First-principles data

With r2SCAN, we obtain for Hg2Nb9N8 (R3m) a volume of 12 Å³ per atom.